Simulation summary

crystal & space group & case & theory & remark & result \\
\hline
monoclinic Bi2WO6 & #12 & ε_[010] = -4.5%, uniaxial & B1WC & - & computed band-gap energy 3.18 eV \\
trigonal Cd5MgS3Se3 & #156 & - & PBEsol+D3(BJ) & - & CBM effective mass 0.10 m_0 \\
Mg6Si2NF & Fm-3m & -0.8% biaxial strain in the (111) plane & B3LYP & - & strain energy 1.036 meV atom⁻¹; direction-averaged in-plane stress σ_ip (positive for tension) -1.234 GPa \\
rhombohedral HgZn5S4Te2 & #146 & - & PBEsol & without LO-TO splitting & highest-frequency Γ mode without LO–TO splitting 316 cm⁻¹ \\
rhombohedral Na2MgHgF6 & #146 & R3 site ordering, fraction of unlike pairs = 100% & HSE06 & - & computed band-gap energy 4.99 eV \\
rhombohedral ZnHfO3 & #148 & using the ZnTiO3 cell parameters & HSE06 & - & computed band-gap energy 5.72 eV \\
C4H10N2S4 & P21/c & - & r2SCAN+D3(BJ) & - & shortest bond length from H to its first coordination sphere 1.022 Å; longest H bond length in the first coordination shell 1.086 Å \\
orthorhombic CBr4N2S3 & #33 & - & LDA & - & hole effective mass (harmonic mean over directions) 3.074 m_0 \\
rhombohedral BaSrTl2I6 & #146 & ε_[0001] = +3%, uniaxial & PBEsol & - & absorption edge at α = 10 μm⁻¹ 3.602 eV; R at 589 nm 15.40 %; n(589 nm) 2.292; extinction coefficient k at 589 nm 0.000; n(193 nm) 1.377; extinction coefficient k at 193 nm 1.399 \\
rutile VO2 & - & ε_[110] = +1.5%, uniaxial & LDA & - & magnetic moment per atom 0.31 Bohr magnetons per atom \\
trigonal RuIr & #164 & - & PBEsol & - & mean atomic volume 13.7 Å³/atom \\
monoclinic NaP3O8 & #12 & ε_[001] = -1%, uniaxial & CHGNet 0.3.0 (machine-learned potential) & - & mean atomic volume 11.3 Å³/atom \\